Simulation summary

Compound; Theory; Shortest distance to an Au atom at the bottom of the step [angstrom]; Bader atomic charge at the step foot [e]; Magnitude of the Hirshfeld spin moment at the step's foot [μB]
isolated Sb adatom at the A step of stepped Au(111) (square microfacet); r²SCAN+rVV10; 2.75; 0.55; 0.00